Simulation summary

hydroxylated SiO2(101) in the α-cristobalite phase with 4.9 single (Q³) silanol sites per nm², reaction O-[C3H9Si]* + MoO2Cl2 → O-MoOCl2(O[C3H9Si])* at a full inhibitor layer of (dimethylamino)trimethylsilane (bound by SiMe3(NMe2) + H* → SiC3H9* + C2H7N; 2.5 per nm²), slab cell with a surface area of 1.63 nm² by ωB97M-V//r2SCAN+rVV10 (remark: not checked against measurements) -> transition-state energy (relative to the separated reactants) 1.49 eV, activation barrier (from the adsorbed state) 1.91 eV, reaction energy (from the separated reactants to the adsorbed products) -0.44 eV